formula, symmetry, case, theory, remark, result
neutral W atom interacting with a neutral Re atom in vacuum, -, lowest-energy spin-unrestricted solution found, scalar-relativistic Hartree-Fock, unlike r2SCAN's, excess of α over β electrons at an interatomic distance of 0.6 Å 3
polar orthorhombic (Pca21) HfO2 with Ce on 6.25% of the cation sites, -, "(111) film at +3% biaxial strain, one quasi-random Hf30Ce2O64 cell, lowest unconstrained path found for polarization reversal in 32 formula units", GGA-PBEsol, not checked against measurements, polarisation switching barrier 16.3 meV per formula unit
freestanding (001)-oriented tetragonal HfO2 (P42/nmc) thin film with a thickness of 4 cation layers, -, "indexed in a 3.6 × 3.6 × 5.2 Å basis, double-sided H2O adsorption, 2 per side per 25 Å² cell", PBEsol on r2SCAN+rVV10 geometries, "not checked against measurements; the film left that phase as it relaxed, and what it became depends on the search; sensitive to the arrangement of H", abs(E_vac(top face) − E_vac(bottom face)) 0.00 eV
"nitrogen interstitial impurity at the Σ75 asymmetric boundary in bcc molybdenum ((3 -4 0)/(2 -11 10), 52.2° misorientation)", -, "ML-potential energy ranking 76 of 147 (1 = lowest energy), solute loading 0.67 atoms per nm²", r²SCAN, not checked against measurements, impurity segregation energy from the most stable site in the molybdenum bulk (negative if the impurity is bound) -0.96 eV
gaseous IrO4, -, name: iridium tetroxide, binary-encounter-Bethe (BEB) theory on Hartree-Fock orbitals with an ωB97M-V threshold, not checked against measurements; its ionization threshold is unsure; Hartree-Fock's electronic state may differ from DFT's, total electron-impact ionization cross section at 100 eV 8.58 Å²; total electron-impact ionization cross section at 200 eV 7.70 Å²; total electron-impact ionization cross section at 500 eV 4.99 Å²; total electron-impact ionization cross section at 1000 eV 3.15 Å²
"bare, unpassivated amorphous InGaZnO4", -, "Cl atom (bonded to Ti) of intact adsorbed TiCl4, surface coverage 0.86 nm⁻²", r2SCAN ΔSCF on r2SCAN+rVV10 geometries, "its lab check passed, but had no case like this; one small patch, and a learned potential made the glass", "Cl 2p3/2 core ionization energy (relative to the vacuum level of the surface with no adsorbate, calibrated using one experimental peak) 204.21 eV"
gaseous methanol (MeOH), -, "O atom (bonded to H and C), one molecule in free space", r2SCAN ΔSCF on r2SCAN+rVV10 geometries, -, "O 1s binding energy (referenced to the vacuum level, calibrated to one measured line) 539.10 eV; O 1s core-level shift with respect to O bound to 2 H atoms in gaseous H2O -0.80 eV; initial-state contribution to the O 1s core-level shift relative to O bonded to 2 H in gas-phase H2O -0.09 eV; final-state effect on the O 1s core-electron binding energy shift from O bonded to 2 H in gaseous H2O -0.71 eV"
Ta self-diffusion along the Σ5 (310)[001] symmetric tilt grain boundary in bcc Ta, -, -, r²SCAN, this method missed its lab check, Q along [001] (formation + migration) 1.77 eV; Q along [1-30] (formation + migration) 1.77 eV; activation energy in the easiest direction minus the bulk value -2.12 eV
gaseous tetraethoxysilane (Si(OEt)4), -, "O atom (bonded to C and Si; one of 4 alike), one molecule in free space", HSE06 ΔSCF on r2SCAN+rVV10 geometries, -, "O 1s binding energy (referenced to the vacuum level, calibrated to one measured line) 537.54 eV; O 1s core-level shift with respect to O bound to 2 H atoms in gaseous H2O -2.36 eV"
"β-Si3N4(0001) (6.0 OH/nm², 6.0 NH/nm²) after F substitution of 6.0 OH/nm²", -, "reaction OH(surface) + HF(g) → F(surface) + H2O(g), A = 1.50 nm² per surface cell", RPBE//r2SCAN+rVV10, not checked against measurements; the starting surface has a lower form, average ΔE of reaction over the coverage range from zero to the present coverage -0.46 eV; mean differential reaction energy over the coverage step from 4.0 per nm² to this coverage -0.44 eV
4H-carborundum, -, "defect pair of a silicon-site vacancy and a boron atom occupying a silicon lattice site (V_Si–B_Si), hexagonal–hexagonal Si site pair, spin magnetic moment 3 μB at charge -2 and 2 μB at charge -3, in a higher-lying local minimum at charge -3", HSE06 + one-dimensional multiphonon theory, "the spin is unsure; the pair isn't bound at some charges; from an extrapolated curve; such values missed their lab check badly, and real capture can be far faster", "electron capture cross section by direct multiphonon emission at room temperature for the defect in charge state -2 1.6e-19 cm²; electron capture cross section by direct multiphonon emission at 150 K for the defect in charge state -2 1.5e-20 cm²; electron capture cross section by direct multiphonon emission at 450 K for the defect in charge state -2 4.8e-19 cm²; nonradiative electron capture coefficient at room temperature, direct multiphonon emission, for a center initially in charge state -2 3.2e-12 cm³/s; E_a of the electron capture cross section around 300 K, defect initially in charge state -2 0.08 eV"
diamond (carbon), -, "substitutional fluorine (F_C), charge -1, spin 1, about C3v symmetry, nucleus: C with 4 C at 1.48 to 1.56 Å, 1.48 Å from the atom with the most spin, mean of 6 alike", r2SCAN on HSE06 geometries, -, atomic spin population (Voronoi partitioning) -0.007 electrons
a free-standing (110) film of 4 cation layers cut from non-polar orthorhombic (Pbcn) ZrO2, -, "indexed on a 5.0 × 5.6 × 5.2 Å cell, with 2 H2O taken up on each face per 39 Å² cell", r2SCAN+rVV10, not checked against measurements; the Pbcn crystal isn't quite a minimum; it may have no barrier to the lower form; only metastable, average bond length in cation layer 1 from the surface (averaged over both surfaces) 2.117 angstrom; average bond length in cation layer 2 from the surface (averaged over both surfaces) 2.132 angstrom
Si solute at the fcc Rh Σ5 (001) twist boundary, -, "on Rh sites, solute coverage 2.77 atoms/nm²", r2SCAN + Landauer transport, this method missed its lab check on pure metals' clean boundaries; the solute changed the boundary's structure; may not be converged, RA_doped − RA_clean 0.055 fΩ m²; resistance-area product 0.453 fΩ m²; average electron reflection coefficient 51.9 %; Landauer conductance per unit area 1.145 ×10¹⁵ S/m²
amorphous SiO2 with 4.1 OH per nm², -, "N atom (in a molecule with no bond to the surface; bonded to H, C and Si; accepting an H bond from O) of intact adsorbed SiH2(NHtBu)2, coverage 0.69 per nm²", PBEsol ΔSCF on r2SCAN+rVV10 geometries, "its lab check passed, but had no case like this; one small patch, and a learned potential made the glass; the surface is metastable, as it has a lower form", "N 1s core ionization energy (relative to the vacuum level of the surface with no adsorbate, calibrated using one experimental peak) 404.04 eV"
rutile titania, P42/mnm, "oxygen-site vacancy (V_O), charge +1, spin 1/2, about Cs symmetry, nucleus: Ti with 6 O at 1.91 to 1.99 Å, 3.51 Å from the atom with the most spin", PBEsol on HSE06 geometries, "hardly checked against measurements for such a metal; the defect's images may have set the spin's place; much of the isotropic part may be the PAW potential's error; its structure isn't quite that of the measured centre; the orbital term is left out, and may be large", isotropic part of the ⁴⁷Ti hyperfine tensor -1.86 MHz
elementary step cyclo[CH(SiCl2)CHCHCHCH]* → c-C5H5* + SiCl2* on the nickel-terminated δ-Ni2Si(100) surface (cell with b < a < c), -, -, harmonic transition-state theory on RPBE//rev-vdW-DF2, -, "decadic logarithm of the forward rate coefficient in s⁻¹ at 200 °C 2.6; decadic logarithm of the forward rate coefficient in s⁻¹ at 300 °C 4.7; decadic logarithm of the forward rate coefficient in s⁻¹ at 400 °C 6.2; log10(k_rev/s⁻¹) at 300 °C, per site at unit coverages 5.2"
Ru(0001)-(2×2) with 0.25 ML of O in hcp sites, -, "F atom (bonded to C; one of 6 alike) of intact adsorbed hexafluorobutadiene, surface coverage 0.99 nm⁻²", PBEsol ΔSCF on r2SCAN+rVV10 geometries, "its lab check passed, but had no case like this; at best metastable, as a reacted form is lower; a bond of the surface opens", fluorine 1s electron binding energy below the Fermi level after calibration against a single experimental peak 685.38 eV
fluorine transfer from adsorbed SiF3CH3 to the Si-terminated (10-11) surface of hexagonal MoSi2 to form adsorbed SiF2CH3, -, -, RPBE//rev-vdW-DF2, not checked against measurements, "reaction energy E_rxn, non-interacting separate adsorbates 0.25 eV"
otherwise H-terminated Ge(110), -, "reaction SiHCl3(g) → SiCl3* + H* (dissociative adsorption) at two bonded surface atoms (bare Ge and bare Ge), lateral cell area of 1.36 nm²", RPBE//r2SCAN+rVV10, r2SCAN+rVV10 missed its lab check on barriers, "activation energy from the adsorbed state 1.01 eV; apparent activation energy (TS relative to the separated reactants) 1.31 eV; reverse barrier height E_b,rev 1.76 eV; overall kinetic barrier (largest cumulative energy climb between any state and a later one) 1.31 eV"
loss of one Cl from adsorbed cyclopentadienyltitanium trichloride to AlH3* producing CpTiCl2* and AlH3Cl* on Al-terminated γ-TiAl(110), -, -, r2SCAN+rVV10//rev-vdW-DF2, this method puts whole depositions too far uphill; the energy of spin polarization is rev-vdW-DF2's; a bond is so stretched that an adsorbate may be little more than its pieces; the slab's lower magnetic state isn't used, "reaction energy E_rxn, non-interacting separate adsorbates -1.60 eV"
one Na atom on free-standing monolayer 1H-WSe2 with one W vacancy, -, where it lands from below, r2SCAN+rVV10, this method missed its lab check, z coordinate relative to the sheet's mid-plane -3.57 angstrom
the sublimation 1/8 Li8(OtBu)8(s) → LiC4H9O(g), -, "molecular crystal, space group I-4, 1 formula unit per primitive cell", r2SCAN+rVV10//rev-vdW-DF2, "the same calculation in rev-vdW-DF2 missed its lab check on differences between like compounds; the crystal's structure is less sure, from a coarse mesh", electronic sublimation energy (no vibrational corrections) 224.6 kJ mol⁻¹; ΔH_sub(298 K) 219.7 kJ mol⁻¹
fcc Ir(111)/Cl (3.5 atoms/nm²)/fcc Ir(111) interface, -, "listed bottom first, close-packed rows parallel across the junction, the two leads twinned", GGA-PBEsol, the same calculation in r2SCAN missed its lab check; an idealized interface, lowest work of separation over all cuts 3.12 J m⁻²